Computed values

[GAM] Ba2Au4Sn3Sb (#21), indium-on-gold substitution (In_Au) (site 1 of 3), site fraction 1/12: mean density of states in a window of roughly ±0.4 eV centred on E_F = 0.413 states/eV per atom
[rev-vdW-DF2] NiFe(101) surface (#141), thickness t = 12.5 Å: calculated E_gap = 0.00 eV
[HSE06+D3] SnZnS2 (#8), two-dimensional structure, N = 2 layers: calculated E_gap = 2.43 eV
[HISS] Ca3Ga2Ge4 (C2/m), (010) surface, 4.1 Å film: E_vac − E_VBM = 3.96 eV
[PBEsol] WMnFe4 (F-43m), neutral W vacancy, 24-atom cell, from the pure elements: formation energy E_f = 4.17 eV
[r²SCAN] La2AsSe (#141): enthalpy of formation = -2.11 eV per atom
[EAM (force field)] PdNiCu2 (#166): minimum optical phonon frequency ω_min at the Γ point (imaginary modes negative) = 61.04 cm⁻¹
[r²SCAN] CrPO4F (#15): a = 6.621 Å, b-axis lattice constant = 7.759 Å, c lattice constant = 7.124 Å